r2SCAN meta-GGA predicts that Sc at the Σ17 (410)[001] symmetric tilt grain boundary in fcc Cu (substituting on the most compressed Cu site, one solute atom per 0.79 nm²) (remark: this method missed its lab check) has a segregation energy from a substitutional site in bulk Cu (negative if bound) of 0.74 eV.
ωB97M-V/SMD//B3LYP-D4 predicts that aqueous scission of the Si-Si bond in Si(OH)F-Si by water, assisted by H<sub>3</sub>PO<sub>4</sub>, on the edge of a 10-atom silicon cage terminated with H, a cluster model of Si (100) (1 M etchant, 3 more waters treated explicitly, associative channel) (remark: this method missed its lab check; in ωB97M-V/SMD it lies below a neighboring minimum, so is no barrier from that side) has a Gibbs energy of the first transition state relative to the separated reactants (Si-O forms and H transfer, 25 °C) of 72.9 kJ/mol.
PBEsol ΔSCF on r2SCAN geometries predicts that a Si-on-Sb substitution in zinc blende GaSb (charge -1, atom: Sb with 4 Ga at 2.65 to 2.69 Å, 4.3 Å from the defect) (remark: such values missed their lab check, which had only other elements; one k-point can split like atoms by about 0.3 eV) has a core-level Sb 3d binding-energy shift (relative to the perfect crystal) of -0.21 eV.
DD-PBE0 on HSE06 geometries predicts that Al on Si's site next to Al on Si's site in ZrSiO4 (space group I41/amd) (charge -1, spin 1/2, about Cs symmetry, nucleus: O with 1 Al at 1.81 Å and 2 Zr at 2.22 to 2.34 Å, with the most spin) (remark: this charge is never the stable one) has an isotropic ¹⁷O hyperfine coupling a of -46.8 MHz, an axial ¹⁷O hyperfine coupling b (A∥ = a + 2b) of -124 MHz, a quadrupole coupling eQVzz/h of ¹⁷O of -14.5 MHz and a net spin on the atom (in its Voronoi cell) of 0.838 electrons.
rev-vdW-DF2//r2SCAN+rVV10 gives the removal of one surface atom as LaF3(g) on hexagonal La<sub>2</sub>O<sub>3</sub>(0001), clean at the outset, after O→F exchange of 5.8 O per nm² with 2 F per O removed (A = 1.20 nm² per surface cell) (remark: not checked against measurements; a rebuilt layer, which a real surface needn't reach; an upper bound; the slab may be too thin) a removal energy (at the easiest site found, with any ligands taken from the surface) of 6.81 eV.
r2SCAN meta-GGA predicts that Ag substituting for Cu at the Σ5 (310)[001] symmetric tilt grain boundary in θ-CuAl2 (solute coverage 1.1 atoms/nm²) (remark: may include another fault beside the boundary) has a shortest Ag-Cu distance of 2.46 Å, a shortest Ag-Al distance of 2.63 Å, a Bader charge of the Ag solute of -2.05 e and an expansion normal to the boundary, relative to the clean one of 0.05 Å.
rev-vdW-DF2 predicts that the band of the C-H stretch of CH bonded to two C and Hf (8 modes per cell) at the reacting site after the step Si-H* + Hf(MeCp)2Me(OMe) → Si-Hf(MeCp)2(OMe)* + CH4 on H/Si(100)-(2×1) at 1 ML coverage (one H on each dimerized Si) (A<sub>cell</sub> = 1.2 nm²) (remark: the product may have lower forms) has a mean length of the stretching bonds of 1.090 Å.
RPBE on r2SCAN geometries predicts that Rh migration by the vacancy mechanism in HfC (space group Fm-3m) (on Hf's site, paired with a vacancy of Hf, rich limits set by the pure elements or spontaneous vacancies, ignoring other compounds) (remark: the same calculation in r2SCAN missed its lab check; a lower path may be missing; diffusion in real samples may be far faster) has an activation energy of diffusion with equilibrium vacancies (Hf-rich) of 10.48 eV and an activation energy of diffusion with equilibrium vacancies (C-rich) of 9.36 eV.
r2SCAN meta-GGA gives layered hexagonal (held flat) AlN with Zn on 16.7% of the cation sites and Hf on 16.7% of the cation sites (clamped to the wurtzite phase's (0001) plane at 0% biaxial strain, one quasi-random Al32Zn8Hf8N48 cell) (remark: not checked against measurements) an energy relative to the wurtzite film of 321.7 meV per formula unit.
DFT-LDA gives monoclinic (P21/c) HfO2 with La on 12.5% of the cation sites and compensating vacancies on 3.12% of the O sites (clamped to the polar phase's (001) plane at +2% biaxial strain, in its own lowest orientation, one quasi-random Hf28La4O62 cell) (remark: not checked against measurements) a shortest edge of the pseudocubic cell of 5.144 Å, a middle edge of the pseudocubic cell of 5.150 Å and a longest edge of the pseudocubic cell of 5.315 Å.
r2SCAN meta-GGA predicts that a S–C defect pair (S<sub>Ge</sub>–C<sub>Ge</sub>) in Ge-I (at the measured lattice, charge 0, C3v symmetry, atom: the defect's S, with 3 Ge as neighbours) has an on-site force constant (stiffest axis, with all other atoms held) of 7.00 eV/Å², an on-site force constant (middle axis, with all other atoms held) of 6.99 eV/Å² and an on-site force constant (softest axis, with all other atoms held) of 4.15 eV/Å².
HSE06 hybrid DFT gives an O vacancy with added H near the interface of amorphous Al2O3 on amorphous SiO2 (1.2 Å into the amorphous Al2O3 from interface 2) (remark: one site in one model; this method missed its lab check) an isotropic Al-27 hyperfine coupling of the atom with the most spin (charge state 0) of 1243.7 MHz.